Calculated properties

formula  space group  functional  result  experiment
AcAs  P6_3/mmc  r2SCAN+rVV10  atomic volume 33.6 Å3/atom  -
La6Gd2O11  P6_3/mmc  HSE06  computed direct gap Eg^dir 0.98 eV  -
Al2O3  Pna21  r²SCAN  computed direct gap Eg^dir 5.99 eV  Al2O3 (sapphire, R-3c): band gap = 9.0 eV
TiAlSi2C3N  P3m1  HSE06  computed E_gap 0.82 eV  -